DFT (r2SCAN) gives KCoNiAs₂ in I-4m2 a site magnetic moment (max.) of 1.40 μB, a magnetisation μ_0M of 0.00 T, a magnitude of the spin polarization at the Fermi level of 0.0 % and an E(lowest non-FM order) − E(FM) of -23 meV per magnetic atom. DFT (r2SCAN) gives Sr₂HoOsO₆ in I4/m (remark: 4f moments left out) a site magnetic moment (max.) of 1.36 μB, a magnetisation μ_0M of 0.00 T and an E(lowest non-FM order) − E(FM) of -61 meV per magnetic atom. r²SCAN+U gives Cs2CoO3 in C2/m a site magnetic moment (max.) of 1.98 μB, a magnetisation μ_0M of 0.00 T and an E(lowest non-FM order) − E(FM) of -1 meV per magnetic atom. r²SCAN+rVV10 gives Mn2PtGa2 in R-3m a site magnetic moment (max.) of 3.77 μB, a magnetisation μ_0M of 0.00 T, a magnitude of the spin polarization at the Fermi level of 0.0 % and an E(lowest non-FM order) − E(FM) of -133 meV per magnetic atom. DFT (r2SCAN) predicts that GdO(OH) (gadolinium oxide hydroxide) in Pca2₁ has a site magnetic moment (max.) of 6.86 μB, a magnetisation μ_0M of 0.00 T and an E(lowest non-FM order) − E(FM) of -3 meV per magnetic atom. r²SCAN+U predicts that CuVF8 in P21 has a site magnetic moment (max.) of 1.16 μB, a magnetisation μ_0M of 0.00 T and an E(lowest non-FM order) − E(FM) of -113 meV per magnetic atom. DFT (r2SCAN) predicts that V₂ReO₆ in C2/m has a site magnetic moment (max.) of 1.29 μB, a magnetisation μ_0M of 0.63 T, a magnitude of the spin polarization at the Fermi level of 100 % and an E(lowest non-FM order) − E(FM) of 47 meV per magnetic atom. DFT (r2SCAN) predicts that KCuMnS₂ in Cccm has a site magnetic moment (max.) of 3.87 μB, a magnetisation μ_0M of 0.00 T and an E(lowest non-FM order) − E(FM) of -316 meV per magnetic atom. r²SCAN+rVV10 gives spinel cadmium selenochromite a site magnetic moment (max.) of 2.94 μB and a magnetisation μ_0M of 0.45 T. In the lab, CdCr2Se4 (Fd-3m) shows a saturation magnetisation of 0.45 T (extrapolated to 0 K). DFT (r2SCAN) predicts that BaPuF₆ in C2 (remark: the magnetic order is undecided) has a site magnetic moment (max.) of 3.56 μB and a magnetisation μ_0M of 0.41 T. r²SCAN+U predicts that LiVO2 in P3m1 has a site magnetic moment (max.) of 1.47 μB, a magnetisation μ_0M of 0.00 T and an E(lowest non-FM order) − E(FM) of -40 meV per magnetic atom. DFT (r2SCAN) gives YMnBe in P63/mmc a site magnetic moment (max.) of 3.91 μB, a magnetisation μ_0M of 0.78 T, a magnitude of the spin polarization at the Fermi level of 31 % and an E(lowest non-FM order) − E(FM) of 79 meV per magnetic atom.